At the r2SCAN level, NaYTiO4 (space group Pbcm) shows a density ρ of 4.27 g/cm^3, an energy above the convex hull of competing phases of 23 meV per atom and a crystal binding energy relative to isolated atoms of 6.29 eV/atom.
According to r2SCAN, TaWB (space group No. 8) has a density ρ of 16.15 g/cm^3, an energy above the convex hull of competing phases of 137 meV per atom, a crystal binding energy relative to isolated atoms of 7.84 eV/atom and a density of states at the Fermi energy of 0.26 per eV per atom.
According to r2SCAN+rVV10, Sc3AsTe3 (space group No. 11) has a density ρ of 5.28 g/cm^3, an energy above the convex hull of competing phases of 48 meV per atom, a crystal binding energy relative to isolated atoms of 4.76 eV/atom and a density of states at the Fermi energy of 0.11 per eV per atom.
At the r2SCAN level, AgAu5 (space group No. 12) shows a density ρ of 17.29 g/cm^3, an energy above the convex hull of competing phases of 0 meV per atom, a crystal binding energy relative to isolated atoms of 3.34 eV/atom and a density of states at the Fermi energy of 0.26 per eV per atom.
According to r2SCAN+rVV10, stannite Cu2ZnSiS4 (space group I-42m) has a density ρ of 4.09 g/cm^3, an energy above the convex hull of competing phases of -15 meV per atom and a crystal binding energy relative to isolated atoms of 4.05 eV/atom. In experiments on Cu2ZnSiS4 (orthorhombic wurtz-stannite, Pmn21), the density is 3.97 g/cm³ (calculated from X-ray cell).
According to r2SCAN+rVV10, orthorhombic BiVO4 has a density ρ of 6.85 g/cm^3, an energy above the convex hull of competing phases of 14 meV per atom and a crystal binding energy relative to isolated atoms of 5.31 eV/atom. As measured, it has a density of 6.57 g/cm³ (pucherite).
According to r2SCAN, Sm2O2Te (space group No. 139) has a density ρ of 7.46 g/cm^3 and an energy above the convex hull of competing phases of -159 meV per atom.
At the r2SCAN level, AlTi15N16 (space group No. 229) shows a density ρ of 5.34 g/cm^3, an energy above the convex hull of competing phases of 29 meV per atom, a crystal binding energy relative to isolated atoms of 6.60 eV/atom and a density of states at the Fermi energy of 0.34 per eV per atom.
At the r2SCAN level, Sc30NS42 (space group No. 6) (non-spin-polarized) shows a density ρ of 3.20 g/cm^3, a crystal binding energy relative to isolated atoms of 5.52 eV/atom and a density of states at the Fermi energy of 0.131 per eV per atom.
At the r2SCAN level, Y2CS (space group No. 194) shows a density ρ of 4.79 g/cm^3, an energy above the convex hull of competing phases of 28 meV per atom and a crystal binding energy relative to isolated atoms of 6.22 eV/atom.
At the r2SCAN+rVV10 level, BaSrNi (space group P21/m) shows a density ρ of 3.88 g/cm^3, an energy above the convex hull of competing phases of 62 meV per atom, a crystal binding energy relative to isolated atoms of 2.99 eV/atom and a density of states at the Fermi energy of 0.54 per eV per atom.
According to r2SCAN, Zr3C2 (space group No. 12) (non-spin-polarized) has a density ρ of 6.30 g/cm^3, a crystal binding energy relative to isolated atoms of 7.27 eV/atom and a density of states at the Fermi energy of 0.403 per eV per atom.